{"formula": "boron atom adsorbed on the (10-10) surface of ruthenium", "case": "1.4 B atoms/nm², most stable site", "xc": "RPBE on rescaled rev-vdW-DF2 geometries", "remark": "the same calculation in rev-vdW-DF2 missed its lab check on pure metals", "reaction energy ΔE of BH3(g) → B(ads) + 3/2 H2(g) (ΔE < 0 exothermic) [eV]": -1.09}
{"formula": "one O2 molecule on suspended single-layer hexagonal BN containing a triangular four-atom vacancy, one N and its three neighbours removed, with 6 edge atoms each passivated by a single H", "xc": "rev-vdW-DF2 on r²SCAN+rVV10 geometries", "remark": "r2SCAN+rVV10 missed its lab check on the few such cases measured", "physical adsorption energy (negative = energetically favorable) [eV]": -0.133}